Sc3YSe6 (P2_1/m), point defect Sc_i | r2SCAN with HSE06 band edges (remark: further charges may be stable) | number of unpaired electrons (q = +3): 0.00 | number of unpaired electrons (q = +2): 1
Sr2BiScO6 (P21/c), O vacancy, site 4e at 0.25 0.71 0.04 | r2SCAN with HSE06 band edges (remark: further charges may be stable) | number of unpaired electrons (q = +2): 0.00 | number of unpaired electrons (q = +1): 1 | number of unpaired electrons (q = 0): 0.00
Dy(IO3)3 (dysprosium(III) iodate) (P2_1/c), point defect Cl_O, site 4e at 0.37 0.66 0.05 | r2SCAN with HSE06 band edges | number of unpaired electrons (q = +1): 0.00 | number of unpaired electrons (q = 0): 1 | number of unpaired electrons (q = -1): 0.00
Na3SbO3 (I-43m), point defect Cl_O | r2SCAN with HSE06 band edges | number of unpaired electrons (q = +1): 0.00 | number of unpaired electrons (q = 0): 1 | number of unpaired electrons (q = -1): 0.00